Relaxed structures from a DFT study of interstitial H near the interface of HfO2/SiO2 on Si(110)

They can include metastable forms and reference structures, such as a clean host or a free molecule. Learned potentials proposed many of the starting structures, and made any amorphous part.

A periodic cell (H5Hf34O130Si122, charge -1), relaxed in r2SCAN:
291
Lattice="10.8885 0 0 0 11.549 0 -0.6497 0.8591 35.8661" pbc="T T T"
Si 2.392 5.845 0.155
Si 6.703 7.955 0.248
Si 2.539 9.856 0.237
Si 6.748 3.948 0.338
Si 8.015 5.98 0.271
Si 1.17 7.902 0.306
Si 7.892 10.021 0.323
Si 2.577 2.124 0.449
Si 1.221 0.215 0.548
Si 6.482 0.363 0.501
Si 8.089 2.034 0.504
Si 1.097 3.93 0.514
Si 3.914 5.946 2.071
Si 5.297 7.889 2.173
Si 3.876 9.782 2.214
Si 5.344 4.052 2.263
Si 9.328 5.961 2.268
Si 10.716 7.898 2.272
Si 9.318 9.834 2.254
Si 5.17 0.189 2.382
Si 10.757 0.151 2.441
Si 9.427 2.079 2.402
Si 3.92 2.163 2.361
Si 10.688 4.036 2.426
Si 2.582 5.965 4.106
Si 6.63 0.165 4.226
Si 7.978 2.097 4.245
Si 6.651 4.05 4.217
Si 8.001 5.974 4.208
Si 1.179 7.87 4.199
Si 6.608 7.871 4.154
Si 2.56 9.772 4.192
Si 7.986 9.787 4.199
Si 1.238 0.163 4.296
Si 2.535 2.137 4.258
Si 1.196 4.067 4.291
Si 5.272 0.174 6.135
Si 5.279 4.039 6.126
Si 3.904 5.954 6.09
Si 9.349 5.963 6.143
Si 5.274 7.865 6.094
Si 10.732 7.869 6.141
Si 3.927 9.787 6.122
Si 9.35 9.786 6.135
Si 10.717 0.168 6.156
Si 3.925 2.112 6.15
Si 9.359 2.104 6.167
Si 10.716 4.044 6.208
Si 6.602 7.861 8.032
Si 1.223 11.713 8.029
Si 2.568 2.106 8.074
Si 7.993 2.103 8.095
Si 1.199 4.022 8.131
Si 6.63 4.026 8.055
Si 2.571 5.936 8.067
Si 7.984 5.957 8.056
Si 1.218 7.873 8.053
Si 2.579 9.789 8.065
Si 7.969 9.781 8.059
Si 6.623 11.725 8.054
Si 9.406 5.964 9.93
Si 10.694 11.699 9.868
Si 3.889 2.112 10.028
Si 9.395 2.091 10.004
Si 5.305 4.006 10.001
Si 3.904 5.903 10.041
Si 5.251 7.848 9.966
Si -0.144 7.886 9.961
Si 3.904 9.789 10.035
Si 9.346 9.786 9.972
Si 5.25 11.72 9.962
Si -0.166 4.038 10.066
Si 6.862 4 11.793
Si 6.713 7.83 11.798
Si 1.116 11.707 11.757
Si 6.646 11.73 11.831
Si 2.367 2.142 11.862
Si 8.13 5.959 11.866
Si 1.235 7.836 11.866
Si 8.018 9.795 11.931
Si 8.08 2.015 11.956
Si 2.53 5.899 12.002
Si 2.509 9.813 11.972
Si 1.008 4.026 12.129
Si 5.383 4.063 13.515
Si 5.14 0.394 13.593
Si 3.839 2.309 13.614
Si 5.372 7.971 13.686
Si -0.154 11.708 13.699
Si 4.072 5.963 13.813
Si -0.078 7.786 13.776
Si 9.474 9.678 13.829
Si 4.08 9.886 13.758
Si 9.349 5.939 13.889
Si 9.168 1.861 14.084
Si 10.469 3.878 14.196
O 1.199 0.377 14.671
H 5.877 0.658 14.828
H 8.336 6.186 14.955
O 6.348 8.3 14.963
O 0.889 7.941 15.122
O 3.351 2.737 15.163
O 5.69 3.92 15.173
O 3.556 5.425 15.316
O 8.734 9.334 15.269
O 8.191 1.43 15.366
O 3.837 9.687 15.383
O 0.304 3.815 15.653
Si 4.185 3.988 15.868
Si 7.261 9.205 15.938
O 6.804 10.756 16.118
Si 1.216 11.596 16.248
H 0.738 5.921 16.407
O 0.394 10.211 16.363
Si 7.571 0.563 16.616
Si 0.883 8.681 16.55
Si 3.407 9.941 16.903
O 2.68 11.392 16.897
O 0.44 1.159 17.052
Si 0.224 4.711 17.096
O 2.361 8.729 17.217
O 7.198 8.456 17.349
O 6.487 1.409 17.5
O 4.178 3.892 17.457
O 9.643 5.465 17.489
O -0.143 8.112 17.633
O 8.748 11.641 17.627
O -0.279 3.364 18.032
O 4.501 9.945 18.096
O 1.564 4.948 18.279
Si 0.46 2.023 18.397
O 7.141 5.848 18.644
Si 8.743 5.73 18.752
O 1.963 2.224 19.025
Si 6.46 1.813 19.082
O 8.989 7.336 19.235
Hf 6.887 7.901 19.186
Si 10.459 8.051 19.198
O 7.298 3.15 19.327
Hf 3.487 3.83 19.305
Hf 9.105 11.187 19.492
O -0.188 1.121 19.645
Si 4.221 9.476 19.646
O 4.953 2.072 19.719
O 4.798 7.914 19.654
Si 1.327 5.591 19.766
O 0.602 7.033 19.895
O 7.689 9.634 19.867
O 7.212 0.616 19.951
O 10.362 9.48 19.961
O 2.713 9.756 20.112
O 9.007 4.978 20.17
O 2.881 5.742 20.163
O 5.011 4.759 20.439
O 0.594 4.459 20.64
Hf 6.988 4.545 20.699
O 5.186 10.142 20.758
Hf 1.589 1.485 21.047
O 6.674 6.703 21.019
O 2.963 3.005 21.127
Hf 4.462 6.619 21.399
O 9.006 11.316 21.534
Hf 6.888 10.765 21.585
O 3.165 12.042 21.722
Hf 4.586 2.111 21.865
Hf 10.072 4.761 22.023
O 0.706 11.212 21.962
O 6.379 3.07 22.052
O 9.54 7.411 22.106
O 3.112 7.989 22.07
Hf 2.482 10.016 22.111
Hf 9.975 9.427 22.213
O 8.021 5.033 22.578
O 7.792 9.206 22.567
O 5.654 12.045 22.601
O 9.457 2.931 22.743
O 1.008 2.156 22.834
Hf 7.7 7.128 22.825
O 3.439 5.608 22.89
O 0.935 8.8 22.935
O 0.536 5.612 23.091
O 5.617 7.433 23.126
Hf 10.118 0.898 23.212
Hf 1.812 7.036 23.509
O 3.755 2.848 23.706
Hf 7.572 2.962 23.747
O 3.785 10.08 23.729
O 8.231 1.008 23.905
O 9.766 10.498 23.869
Hf 4.027 4.731 24.534
O 5.997 4.683 24.457
Hf 4.965 11.737 24.545
Hf 4.86 8.542 24.594
O 6.287 10.186 24.605
Hf 1.882 2.279 24.725
O 6.056 1.913 24.809
O 8.339 6.768 24.773
O 3.301 7.253 24.921
O 0.17 1.125 25.008
O 3.114 0.771 25.262
O 2.065 4.257 25.271
O 0.667 6.851 25.421
Hf 8.27 10.59 25.387
O 7.971 3.544 25.661
Hf 7.151 5.478 26.02
O 5.87 7.106 25.997
O 9.737 9.29 26.017
Hf 9.779 7.403 26.148
O 8.84 12.072 26.503
O 3.888 5.411 26.622
O 4.501 9.269 26.588
O 5.26 11.827 26.626
Hf 6.477 2.357 26.742
Hf 1.747 5.671 26.785
O 1.578 2.05 26.883
O 7.367 9.837 27.044
Hf -0.127 12.073 27.05
O 4.403 2.579 27.17
Hf 3.25 0.807 27.397
O 6.239 4.286 27.41
O 8.568 6.17 27.351
Hf 4.434 7.358 27.413
O 1.729 10.85 27.381
O 0.132 4.692 27.573
O 2.418 7.539 27.632
Hf 5.726 10.222 27.893
O -0.177 7.469 28.033
Hf 1.115 9.054 28.264
Hf 4.396 4.191 28.399
O 6.792 1.643 28.536
O -0.441 1.763 28.494
O 2.454 4.561 28.465
O -0.515 10.467 28.478
Hf 1.03 3.052 28.688
O 5.332 8.519 28.915
Hf 9.767 5.698 28.978
O 4.889 6.079 28.992
O 4.292 11.449 29.011
O 2.625 1.846 29.262
O 8.25 4.638 29.733
O 8.03 11.301 29.674
Si 9.497 10.643 29.834
Si 7.296 1.165 29.98
O 0.189 4.342 30.133
O 1.727 8.999 30.082
O 4.689 3.299 30.295
O 9.199 9.174 30.34
Hf 4.098 1.147 30.577
O 8.332 2.202 30.636
Hf 5.344 7.233 30.594
O 9.74 6.739 30.675
O 6.022 0.92 30.937
O -0.472 11.475 30.87
O 7.21 7.538 31.018
Si 8.166 3.755 31.073
Si 8.77 7.899 31.204
O 3.988 8.409 31.368
Si 2.394 8.495 31.483
O 0.423 2.31 31.647
Si 0.047 3.895 31.698
Si 5.184 4.056 31.691
O 4.814 5.602 31.678
O 6.781 3.914 31.887
O 1.799 7.038 31.88
Si -0.227 0.891 32.121
O 9.386 4.083 32.117
O 3.275 11.776 32.111
O 1.102 4.656 32.659
O 1.991 9.498 32.678
O 4.41 3.11 32.792
O 8.957 8.334 32.757
O 9.271 1.102 32.918
Si 2.272 11.022 33.13
O 0.845 11.774 33.117
Si 1.29 6.199 33.151
O -0.175 6.639 33.647
Si 9.572 7.678 34.073
Si 4.344 3.053 34.419
O 2.276 6.409 34.449
Si 8.948 1.145 34.489
O 2.752 10.944 34.694
O 8.121 2.484 34.901
O 2.801 3.055 34.906
O 5.101 4.402 34.936
O 8.432 6.863 34.884
H 5.146 8.782 34.926
O 8.172 11.32 34.886
O 5.028 1.684 34.975
O 10.24 8.836 34.992
O -0.528 1.261 35.228
H -0.499 4.613 35.243

A periodic cell (H5Hf34O130Si122, charge +1), relaxed in r2SCAN:
291
Lattice="10.8885 0 0 0 11.549 0 -0.6497 0.8591 35.8661" pbc="T T T"
Si 2.382 5.843 0.16
Si 8.002 5.989 0.249
Si 6.687 7.96 0.244
Si 2.529 9.857 0.239
Si 6.742 3.95 0.328
Si 1.166 7.902 0.31
Si 7.881 10.022 0.319
Si 2.563 2.126 0.448
Si 1.211 0.216 0.547
Si 6.476 0.362 0.507
Si 8.08 2.036 0.502
Si 1.084 3.932 0.518
Si 3.905 5.95 2.072
Si 5.284 7.895 2.171
Si 3.866 9.788 2.216
Si 5.335 4.057 2.26
Si 9.314 5.966 2.254
Si 10.703 7.902 2.272
Si 9.307 9.837 2.252
Si 5.158 0.194 2.386
Si 10.742 0.157 2.438
Si 9.413 2.086 2.405
Si 3.91 2.169 2.359
Si 10.673 4.042 2.429
Si 2.568 5.971 4.104
Si 6.616 0.172 4.227
Si 7.961 2.105 4.248
Si 6.637 4.058 4.219
Si 7.984 5.982 4.195
Si 1.165 7.876 4.2
Si 6.593 7.879 4.152
Si 2.543 9.78 4.189
Si 7.97 9.794 4.195
Si 1.224 0.172 4.293
Si 2.521 2.144 4.255
Si 1.184 4.074 4.292
Si 5.256 0.183 6.135
Si 10.697 0.18 6.148
Si 3.91 2.12 6.149
Si 5.259 4.048 6.13
Si 3.889 5.964 6.087
Si 9.334 5.971 6.128
Si 5.253 7.877 6.09
Si 10.714 7.878 6.14
Si 3.905 9.8 6.123
Si 9.334 9.796 6.13
Si 9.343 2.116 6.17
Si 10.699 4.053 6.207
Si 7.964 5.963 8.037
Si 6.587 7.871 8.021
Si 1.188 11.737 8.029
Si 2.547 2.118 8.07
Si 7.974 2.117 8.099
Si 1.183 4.035 8.133
Si 6.611 4.034 8.063
Si 2.551 5.95 8.06
Si 1.2 7.884 8.054
Si 2.548 9.812 8.064
Si 7.953 9.789 8.053
Si 6.609 11.736 8.054
Si 9.384 5.965 9.907
Si 5.228 7.873 9.948
Si 10.646 11.725 9.865
Si 3.863 2.116 10.029
Si 9.347 2.13 10.033
Si 5.265 4.015 10.004
Si 3.893 5.922 10.023
Si -0.16 7.883 9.966
Si 3.883 9.806 10.025
Si 9.338 9.791 9.96
Si 5.24 11.736 9.964
Si -0.177 4.052 10.075
Si 1.079 11.697 11.737
Si 6.769 4.096 11.839
Si 8.083 6.015 11.822
Si 6.701 7.886 11.764
Si 6.662 11.753 11.819
Si 2.324 2.131 11.854
Si 1.21 7.824 11.885
Si 2.472 9.801 11.947
Si 8.033 9.826 11.922
Si 8.041 2.088 12.016
Si 2.549 5.901 11.994
Si 1.006 4.049 12.149
Si 3.789 2.098 13.602
Si 5.158 11.806 13.567
Si 5.467 3.694 13.689
Si 5.417 7.979 13.668
Si 4.027 9.816 13.722
Si -0.146 11.705 13.697
Si 9.253 5.994 13.835
Si -0.118 7.79 13.794
Si 9.462 9.698 13.836
Si 3.769 6.318 14
Si 9.204 1.889 14.123
Si 10.418 3.987 14.168
O 4.424 4.859 14.636
O 1.231 11.85 14.652
H 5.826 0.511 14.843
H 8.244 6.204 14.914
O 6.346 8.359 14.96
H 2.834 6.705 15.074
O 3.374 2.502 15.21
O 5.938 3.231 15.243
O 0.756 7.851 15.213
O 8.746 9.338 15.285
O 8.252 1.435 15.406
O 3.809 9.634 15.355
O 0.258 4.241 15.655
Si 4.443 3.546 15.876
Si 7.275 9.225 15.961
O 6.85 10.78 16.168
Si 1.257 11.562 16.235
O 0.395 10.206 16.421
Si 0.86 8.666 16.597
Si 7.631 0.579 16.659
Si 3.423 9.886 16.889
O 2.712 11.346 16.894
O 0.551 1.218 16.978
Si -0.138 4.517 17.196
O 2.364 8.685 17.202
O 9.398 5.406 17.347
O 4.205 3.902 17.382
O 7.199 8.453 17.355
O 6.54 1.421 17.541
O -0.108 8.054 17.7
O 8.823 11.674 17.655
O 10.416 3.184 18.04
O 1.062 5.278 17.972
O 4.52 9.893 18.075
Si 0.509 1.962 18.391
O 7.056 5.895 18.646
Si 8.646 5.768 18.716
O 1.972 2.365 18.976
Si 6.539 1.816 19.127
O 8.986 7.334 19.203
Hf 6.868 7.954 19.212
O 7.322 3.19 19.334
Si 10.482 8.012 19.269
Hf 3.688 3.73 19.358
Hf 9.159 11.147 19.513
O -0.054 1.025 19.624
Si 1.264 5.546 19.585
Si 4.243 9.488 19.649
O 4.786 7.909 19.672
O 5.027 2.067 19.752
O 2.855 5.571 19.783
O 7.753 9.646 19.864
O 7.297 0.636 19.984
O 0.613 6.989 19.983
O 10.41 9.455 19.996
O 9.016 4.987 20.086
O 2.756 9.825 20.128
O 0.597 4.371 20.465
O 5.039 4.803 20.503
Hf 7.018 4.567 20.735
O 5.275 10.14 20.707
O 6.731 6.737 21.019
Hf 1.633 1.491 21.075
O 3.031 2.986 21.121
Hf 4.522 6.667 21.45
O 9.062 11.313 21.54
Hf 6.937 10.785 21.611
O 3.197 12.056 21.784
Hf 10.121 4.67 21.924
Hf 4.611 2.124 22.004
O 3.109 7.985 22.014
O 0.746 11.226 21.992
O 6.413 3.073 22.056
O 9.579 7.459 22.1
Hf 2.51 10.018 22.145
Hf 10.02 9.45 22.246
O 8.101 5.041 22.532
O 7.818 9.223 22.584
O 5.674 12.018 22.624
O 9.469 2.89 22.682
O 1.042 2.189 22.822
O 3.42 5.59 22.794
Hf 7.767 7.14 22.822
O 0.551 5.555 22.985
O 0.973 8.804 22.953
O 5.632 7.423 23.107
Hf 10.159 0.9 23.238
Hf 1.8 6.995 23.458
O 3.771 2.911 23.724
Hf 7.601 2.929 23.753
O 3.809 10.037 23.755
O 8.25 0.996 23.884
O 9.811 10.51 23.9
O 5.996 4.704 24.442
Hf 4.03 4.859 24.546
Hf 4.903 8.511 24.636
O 6.314 10.138 24.623
Hf 4.995 11.691 24.588
O 6.063 1.896 24.785
Hf 1.927 2.311 24.753
O 8.354 6.751 24.758
O 3.355 7.137 24.827
O 0.205 1.169 25.011
O 3.152 0.783 25.258
O 2.096 4.293 25.276
O 0.703 6.822 25.355
Hf 8.299 10.547 25.42
O 7.976 3.536 25.648
Hf 7.166 5.463 26.02
O 5.879 7.099 26.002
O 9.746 9.233 26.01
Hf 9.819 7.352 26.128
O 8.887 12.045 26.487
O 4.534 9.258 26.606
O 5.302 11.824 26.642
Hf 6.458 2.357 26.74
O 3.902 5.434 26.653
Hf 1.757 5.693 26.816
O 1.613 2.058 26.887
O 7.391 9.825 27.072
Hf -0.09 12.079 27.054
O 4.411 2.581 27.173
O 8.593 6.154 27.334
Hf 3.272 0.806 27.417
O 6.24 4.292 27.399
O 1.752 10.852 27.38
Hf 4.476 7.355 27.471
O 0.152 4.671 27.567
O 2.466 7.567 27.606
Hf 5.758 10.217 27.937
O -0.095 7.409 27.983
Hf 1.131 9.054 28.265
Hf 4.407 4.189 28.42
O 6.811 1.685 28.532
O -0.416 1.759 28.493
O 2.468 4.57 28.479
O -0.5 10.457 28.465
Hf 1.048 3.054 28.704
Hf 9.779 5.675 28.983
O 4.91 6.067 29.033
O 5.373 8.514 28.95
O 4.311 11.449 29.018
O 2.648 1.843 29.262
O 8.021 11.307 29.622
O 8.258 4.631 29.734
Si 9.483 10.635 29.809
Si 7.309 1.175 29.969
O 0.198 4.341 30.135
O 1.733 8.979 30.078
O 4.694 3.3 30.306
O 9.151 9.163 30.285
Hf 4.11 1.147 30.599
O 8.35 2.197 30.634
O 9.76 6.752 30.645
Hf 5.356 7.215 30.648
O 6.036 0.92 30.926
O -0.502 11.458 30.862
Si 8.173 3.748 31.078
O 7.225 7.503 31.062
Si 8.781 7.898 31.194
O 3.988 8.402 31.376
Si 2.393 8.483 31.491
O 0.416 2.298 31.623
Si 0.052 3.886 31.703
Si 5.19 4.045 31.711
O 4.816 5.59 31.717
O 6.787 3.902 31.889
O 1.798 7.027 31.886
Si -0.241 0.881 32.11
O 9.393 4.085 32.118
O 3.277 11.767 32.115
O 1.107 4.644 32.664
O 9.013 8.36 32.73
O 1.985 9.493 32.675
O 4.413 3.084 32.795
O 9.264 1.103 32.914
Si 2.264 11.017 33.129
O 0.838 11.768 33.099
Si 1.287 6.189 33.159
O -0.18 6.626 33.652
Si 9.578 7.685 34.062
Si 4.333 3.043 34.425
Si 8.942 1.143 34.486
O 2.27 6.404 34.457
O 2.737 10.944 34.694
O 8.118 2.482 34.905
O 2.788 3.052 34.905
O 5.09 4.395 34.934
O 8.408 6.891 34.852
H 5.122 8.793 34.928
O 8.162 11.319 34.885
O 5.013 1.675 34.986
O 10.242 8.834 34.994
O -0.532 1.253 35.222
H -0.521 4.617 35.253

A periodic cell (H5Hf34O130Si122, net moment 1 μB), relaxed in r2SCAN:
291
Lattice="10.8885 0 0 0 11.549 0 -0.6497 0.8591 35.8661" pbc="T T T"
Si 2.398 5.867 0.146
Si 8.01 6.017 0.242
Si 6.703 7.994 0.232
Si 2.535 9.881 0.237
Si 6.751 3.976 0.315
Si 1.176 7.924 0.299
Si 7.9 10.051 0.324
Si 2.578 2.153 0.449
Si 1.223 0.246 0.539
Si 6.493 0.389 0.51
Si 8.093 2.066 0.493
Si 1.098 3.959 0.513
Si 3.922 5.986 2.046
Si 5.351 4.094 2.247
Si 9.324 6.002 2.244
Si 5.298 7.933 2.156
Si 3.879 9.826 2.208
Si 9.323 9.875 2.249
Si 10.714 7.937 2.258
Si 5.173 0.231 2.385
Si 10.756 0.195 2.428
Si 9.426 2.123 2.395
Si 3.927 2.207 2.354
Si 10.684 4.079 2.419
Si 2.583 6.016 4.069
Si 6.61 7.925 4.135
Si 6.631 0.216 4.225
Si 7.977 2.149 4.238
Si 2.536 2.192 4.246
Si 6.655 4.103 4.205
Si 8.001 6.027 4.186
Si 1.18 7.92 4.184
Si 2.557 9.825 4.18
Si 7.987 9.84 4.188
Si 1.239 0.219 4.282
Si 1.198 4.121 4.278
Si 3.908 6.017 6.037
Si 5.269 0.237 6.131
Si 10.716 0.233 6.141
Si 3.929 2.178 6.137
Si 5.282 4.103 6.117
Si 9.35 6.025 6.121
Si 5.272 7.93 6.068
Si 10.731 7.932 6.126
Si 3.922 9.851 6.111
Si 9.352 9.851 6.12
Si 9.358 2.168 6.16
Si 10.715 4.105 6.194
Si 1.223 0.25 8.013
Si 6.622 0.25 8.049
Si 2.575 6.007 7.994
Si 7.979 6.026 8.03
Si 1.22 7.941 8.036
Si 6.602 7.934 8.002
Si 7.966 9.857 8.037
Si 2.575 2.179 8.059
Si 7.991 2.177 8.091
Si 1.205 4.095 8.112
Si 6.625 4.095 8.059
Si 2.571 9.867 8.054
Si 10.691 0.251 9.85
Si 3.904 5.977 9.948
Si 9.396 6.036 9.904
Si 5.245 7.931 9.927
Si -0.156 7.967 9.941
Si 9.365 9.882 9.93
Si 5.266 0.252 9.971
Si 3.885 2.184 10.02
Si 9.378 2.188 10.017
Si -0.168 4.12 10.046
Si 5.296 4.077 10.011
Si 3.908 9.874 10.017
Si 6.76 7.96 11.713
Si 1.106 11.777 11.742
Si 8.067 6.028 11.804
Si 1.229 7.932 11.843
Si 6.691 11.814 11.835
Si 2.352 2.209 11.852
Si 6.761 4.093 11.891
Si 2.517 6.005 11.861
Si 8.083 9.889 11.9
Si 8.075 2.14 11.998
Si 2.52 9.9 11.958
Si 1.023 4.119 12.106
Si 4.086 6.239 13.531
Si 5.184 0.498 13.586
Si 3.813 2.357 13.606
Si 5.224 4.232 13.615
Si 5.435 8.134 13.569
Si 4.103 10.002 13.734
Si -0.133 11.74 13.705
Si 9.278 6.032 13.802
Si -0.063 7.803 13.768
Si 9.504 9.711 13.833
Si 9.209 1.919 14.123
Si 10.433 4.018 14.14
O 1.236 11.876 14.674
H 5.884 0.78 14.844
H 8.302 6.26 14.905
O 6.356 8.352 14.915
O 3.308 2.586 15.196
O 0.845 7.789 15.179
O 5.514 4.049 15.267
O 8.756 9.347 15.268
O 8.242 1.496 15.425
O 3.878 9.729 15.357
O 0.273 4.249 15.658
H 2.262 5.128 15.867
O 3.223 5.181 15.852
Si 7.27 9.231 15.909
Si 4.08 3.788 16.025
O 6.839 10.792 16.093
Si 1.263 11.534 16.243
O 0.438 10.146 16.375
Si 7.613 0.575 16.635
Si 0.931 8.617 16.559
Si 3.459 9.904 16.888
O 2.703 11.34 16.939
O 0.516 1.141 17.028
Si -0.169 4.47 17.198
O 2.431 8.667 17.169
O 9.362 5.344 17.339
O 7.181 8.479 17.325
O 6.528 1.383 17.555
O 4.242 3.476 17.576
O 8.792 11.624 17.637
O -0.042 8.007 17.669
O 10.398 3.136 18.041
O 1.027 5.235 17.979
O 4.536 9.9 18.101
Si 0.47 1.906 18.425
O 7.035 5.867 18.64
Si 8.625 5.731 18.706
Si 6.508 1.771 19.138
O 1.918 2.299 19.052
O 8.986 7.306 19.144
Hf 6.848 7.919 19.158
Si 10.486 7.98 19.224
O 7.289 3.147 19.357
Hf 3.658 3.658 19.431
Hf 9.127 11.108 19.494
Si 1.254 5.521 19.584
O -0.116 0.983 19.656
O 4.777 7.883 19.669
Si 4.229 9.462 19.655
O 2.845 5.535 19.78
O 5.025 1.984 19.852
O 7.717 9.594 19.873
O 7.286 0.587 19.984
O 0.601 6.965 19.975
O 10.385 9.417 19.963
O 8.994 4.965 20.086
O 2.735 9.783 20.131
O 0.584 4.355 20.473
O 5.023 4.76 20.552
Hf 7.001 4.527 20.747
O 5.234 10.103 20.747
O 6.719 6.705 21.013
Hf 1.624 1.414 21.096
O 3.008 2.907 21.193
Hf 4.521 6.632 21.441
O 9.049 11.26 21.539
Hf 6.926 10.729 21.602
O 3.191 11.987 21.826
Hf 10.108 4.643 21.924
Hf 4.619 2.055 22.026
O 3.101 7.941 22.021
O 0.734 11.162 21.995
O 6.408 3.032 22.082
O 9.567 7.413 22.084
Hf 10.011 9.406 22.23
Hf 2.507 9.964 22.152
O 8.089 5.002 22.541
O 7.81 9.18 22.591
O 5.683 11.96 22.648
O 9.463 2.851 22.682
O 1.025 2.127 22.839
O 3.411 5.557 22.803
Hf 7.755 7.105 22.81
O 0.534 5.517 22.999
O 0.959 8.753 22.954
O 5.622 7.383 23.111
Hf 10.148 0.85 23.239
Hf 1.794 6.952 23.461
O 3.761 2.872 23.755
Hf 7.603 2.89 23.758
O 3.804 9.99 23.773
O 8.253 0.958 23.908
O 9.798 10.457 23.896
O 5.987 4.674 24.451
Hf 4.019 4.81 24.544
Hf 4.897 8.466 24.639
O 6.313 10.092 24.643
Hf 4.992 11.641 24.601
O 6.057 1.856 24.789
Hf 1.92 2.27 24.758
O 8.346 6.73 24.757
O 3.343 7.107 24.84
O 0.197 1.115 25.018
O 3.147 0.74 25.271
O 2.08 4.258 25.281
O 0.692 6.789 25.363
Hf 8.298 10.514 25.423
O 7.969 3.505 25.654
Hf 7.161 5.435 26.016
O 5.873 7.068 26.013
O 9.757 9.214 26.026
Hf 9.81 7.329 26.126
O 8.877 12.011 26.5
O 4.527 9.228 26.614
Hf 6.45 2.332 26.738
O 3.893 5.402 26.656
O 5.303 11.794 26.653
Hf 1.75 5.66 26.814
O 1.605 2.026 26.892
O 7.391 9.786 27.079
Hf -0.097 12.048 27.057
O 4.402 2.552 27.173
O 8.589 6.127 27.332
Hf 3.267 0.775 27.421
O 6.232 4.268 27.398
O 1.748 10.822 27.384
Hf 4.466 7.324 27.474
O 0.144 4.642 27.568
O 2.455 7.536 27.611
Hf 5.757 10.184 27.938
O -0.107 7.384 27.987
Hf 1.123 9.027 28.262
Hf 4.4 4.162 28.416
O -0.424 1.734 28.496
O 6.801 1.676 28.537
O 2.461 4.54 28.482
O -0.504 10.434 28.47
Hf 1.041 3.026 28.709
Hf 9.777 5.656 28.98
O 4.901 6.04 29.038
O 5.371 8.482 28.953
O 4.312 11.421 29.023
O 2.643 1.815 29.264
O 8.013 11.292 29.615
O 8.253 4.614 29.732
Si 9.471 10.614 29.806
Si 7.303 1.161 29.969
O 0.195 4.327 30.132
O 1.732 8.969 30.075
O 4.691 3.279 30.304
O 9.124 9.14 30.265
Hf 4.111 1.127 30.597
O 8.348 2.181 30.631
O 9.753 6.735 30.643
Hf 5.351 7.193 30.65
O 6.037 0.902 30.931
O -0.52 11.434 30.866
Si 8.171 3.732 31.076
O 7.219 7.475 31.075
Si 8.774 7.881 31.191
O 3.987 8.387 31.374
Si 2.392 8.469 31.486
O 0.417 2.282 31.608
Si 0.051 3.871 31.7
Si 5.187 4.026 31.708
O 4.808 5.57 31.717
O 6.785 3.887 31.883
O 1.795 7.011 31.868
Si -0.245 0.868 32.103
O 9.391 4.067 32.114
O 3.274 11.746 32.105
O 1.102 4.634 32.66
O 9.02 8.367 32.717
O 1.985 9.475 32.674
O 4.413 3.07 32.794
O 9.266 1.111 32.908
Si 1.284 6.183 33.149
Si 2.261 11.003 33.125
O 0.834 11.751 33.086
O -0.183 6.627 33.632
Si 9.588 7.697 34.052
Si 4.342 3.053 34.425
O 2.272 6.413 34.437
Si 8.958 1.169 34.484
O 2.741 10.949 34.684
O 8.416 6.912 34.843
O 8.13 2.508 34.893
O 2.797 3.074 34.901
O 5.105 4.409 34.915
H 5.149 8.834 34.908
O 8.187 11.345 34.891
O 5.022 1.689 34.988
O -0.625 8.849 34.968
O -0.505 1.297 35.199
H -0.498 4.64 35.242
